Calculated properties

TiPt5Ga (P4/mmm)
functional: PBEsol + SOC
critical temperature Tc (Coulomb pseudopotential μ* = 0.10): 0.00 K
critical temperature Tc (Coulomb pseudopotential μ* = 0.16): 0.00 K

orthorhombic Na₃NpO₄(OH)₂ (No. 43)
functional: r2SCAN
energy above the convex hull: 5 meV per atom
atomization energy per atom: 4.50 eV/atom
volumetric mass density: 4.42 g cm⁻³
energy of formation including the spin-orbit interaction: -2.088 eV/atom

wurtsalt ZnZrN₂
functional: r2SCAN
remark: signs depend on the cell's orientation
piezoelectric coefficient e15: 1.01 C m⁻²
piezoelectric coefficient e22: -1.97 C m⁻²
piezoelectric coefficient e31: 0.06 C m⁻²
piezoelectric coefficient e33: -0.49 C m⁻²

sulvanite Cu₃NbTe₄, valence-band holes
functional: r²SCAN + SOC
remark: The undoped crystal's own electrons and holes change the coefficient by 10 μV/K or more up to 10¹⁸ per cm³ at 900 K, and the second set's often at heavier doping and lower temperature too. Those values hang on the gap, and on giving electrons and holes the same relaxation time. r2SCAN usually makes a gap too narrow. HSE06 gives these bands a gap of 1.41 eV
Seebeck coefficient (1e+18 cm⁻³ doping, 300 K): 455 μV/K
Seebeck coefficient (1e+19 cm⁻³ doping, 300 K): 262 μV/K
Seebeck coefficient (1e+20 cm⁻³ doping, 300 K): 104 μV/K
Seebeck coefficient (1e+21 cm⁻³ doping, 300 K): 42 μV/K

hexagonal BaCuP (No. 194), valence-band holes
functional: r²SCAN + SOC
remark: The undoped crystal's own electrons and holes change the coefficient by 10 μV/K or more up to 10²⁰ per cm³ at 300 K, up to 10²¹ at 600 K and up to 10²¹ at 900 K, and the second set's often at heavier doping and lower temperature too. Those values, of which some even have their sign reversed, hang on the overlap, and on giving electrons and holes the same relaxation time. r2SCAN can close a real gap. HSE06 gives these bands no gap
Seebeck coefficient (1e+18 cm⁻³ doping, 600 K): 0 μV/K
Seebeck coefficient (1e+19 cm⁻³ doping, 600 K): 0 μV/K
Seebeck coefficient (1e+20 cm⁻³ doping, 600 K): 5 μV/K
Seebeck coefficient (1e+21 cm⁻³ doping, 600 K): 39 μV/K

monoclinic Li₂SnS₃ (No. 15), conduction electrons
functional: HSE06 + SOC
largest ratio of power factor to scattering time at 300 K with a thermopower of at least 100 μV/K in magnitude: 8.2 ×10¹⁰ W/(m K² s)

orthorhombic BaSbO₂Cl (No. 63), T = 300 K
functional: r2SCAN
Λ_median of heat-carrying phonons: 18 nm
median group velocity of heat-carrying phonons: 2.2 km/s
median relaxation time of heat-carrying phonons: 9.9 ps

orthorhombic (NH₄)₃Ta₂(NH)₃Cl₇ (No. 63)
functional: r²SCAN+rVV10
remark: has imaginary modes
most imaginary phonon frequency: -432 1/cm
maximum phonon frequency: 3528 1/cm

tetragonal Sr₃SiO₅ (No. 130), conduction electrons
functional: HSE06 + SOC
Seebeck coefficient (1e+18 cm⁻³ doping, 300 K): -379 μV/K
Seebeck coefficient (1e+19 cm⁻³ doping, 300 K): -190 μV/K
Seebeck coefficient (1e+20 cm⁻³ doping, 300 K): -61 μV/K

triclinic BaSc₂(SeO₃)₄ (No. 2), valence-band holes
functional: r²SCAN + SOC
Seebeck coefficient (1e+18 cm⁻³ doping, 300 K): 617 μV/K
Seebeck coefficient (1e+19 cm⁻³ doping, 300 K): 420 μV/K
Seebeck coefficient (1e+20 cm⁻³ doping, 300 K): 234 μV/K
Seebeck coefficient (1e+21 cm⁻³ doping, 300 K): 95 μV/K

gamma-Ge₃N₄, T = 300 K
functional: r2SCAN
κph: 52 W/m·K
κ_lat without phonon-isotope scattering: 56 W/m·K
lattice thermal conductivity of a polycrystal with 100 nm grains: 17 W/m·K
phononic thermal diffusivity: 19 mm²/s
isochoric volumetric heat capacity: 2.79 MJ/(m³ K)
anharmonic phonon line width in % of frequency (heat-capacity-weighted average): 0.74

orthorhombic IrAsSe (No. 29)
functional: r2SCAN
average vibrational frequency of the iridium atoms: 157 1/cm
average vibrational frequency of the arsenic atoms: 232 1/cm
average vibrational frequency of the selenium atoms: 213 1/cm

rhombohedral BaMn₃(CO₃)₄ (No. 155)
functional: r²SCAN+U
remark: has imaginary modes; without LO-TO splitting
highest Γ-point phonon frequency: 1502 1/cm

rhombohedral CsICl₂ (No. 166), T = 300 K
functional: r²SCAN+rVV10
50% thermal conductivity accumulation frequency: 37 1/cm
90% thermal conductivity accumulation frequency: 241 1/cm

SrBi2ZrO6 (R3), holes
functional: HSE06 + SOC
remark: The holes are so heavy that they may hop rather than move in bands, which the calculation assumes
maximum power factor per unit relaxation time (PF/τ) at 300 K: 12 ×10¹⁰ W/(m K² s)
maximum power factor per unit relaxation time (PF/τ) at 600 K: 9.6 ×10¹⁰ W/(m K² s)
maximum power factor per unit relaxation time (PF/τ) at 900 K: 7.8 ×10¹⁰ W/(m K² s)

rhombohedral K₄CdBr₆ (No. 167), conduction electrons
functional: r²SCAN + SOC
maximum power factor per unit relaxation time (PF/τ) at 300 K: 2.7 ×10¹⁰ W/(m K² s)
maximum power factor per unit relaxation time (PF/τ) at 600 K: 6.9 ×10¹⁰ W/(m K² s)
maximum power factor per unit relaxation time (PF/τ) at 900 K: 11 ×10¹⁰ W/(m K² s)

monoclinic CsGaS₃ (No. 14), T = 300 K
functional: r²SCAN+rVV10
Λ_median of heat-carrying phonons: 5.3 nm
median group velocity of heat-carrying phonons: 1.5 km/s
median relaxation time of heat-carrying phonons: 4.5 ps

tetragonal Sr₂Cu₂SeSF₂ (No. 99)
functional: r2SCAN
Frohlich constant for electrons: 1.41
polaron binding energy for electrons: 46 meV
e⁻ polaron eff. mass: 0.42 m_0
effective LO phonon energy ħω_LO: 32 meV

monoclinic Na₃Ni(CO₃)(PO₄) (No. 11)
functional: r²SCAN+U
formation energy: -2.12 eV/atom

rhombohedral Ni₂FeRhO₆ (No. 146)
functional: r²SCAN+U
remark: may be too low, without LO-TO splitting
maximum phonon frequency: 644 1/cm

tetragonal TmBi₂O₄Cl (No. 123), valence-band holes
functional: r²SCAN + SOC
maximum power factor per unit relaxation time (PF/τ) at 300 K: 13 ×10¹⁰ W/(m K² s)
maximum power factor per unit relaxation time (PF/τ) at 600 K: 37 ×10¹⁰ W/(m K² s)
maximum power factor per unit relaxation time (PF/τ) at 900 K: 54 ×10¹⁰ W/(m K² s)

tetragonal Zr₂RuPtSb₂ (No. 122)
functional: r2SCAN
Zr root mean square displacement (1D RMSD) at 298 K: 0.063 Å
Ru root mean square displacement (1D RMSD) at 298 K: 0.061 Å
Pt root mean square displacement (1D RMSD) at 298 K: 0.065 Å
Sb root mean square displacement (1D RMSD) at 298 K: 0.064 Å

KAuS (Cmcm), holes
functional: r²SCAN + SOC
Seebeck coefficient (1e+18 cm⁻³ doping, 900 K): 756 μV/K
Seebeck coefficient (1e+19 cm⁻³ doping, 900 K): 558 μV/K
Seebeck coefficient (1e+20 cm⁻³ doping, 900 K): 362 μV/K
Seebeck coefficient (1e+21 cm⁻³ doping, 900 K): 181 μV/K

monoclinic Co₂(OH)₃Cl (No. 12)
functional: r²SCAN+U
formation energy: -1.21 eV/atom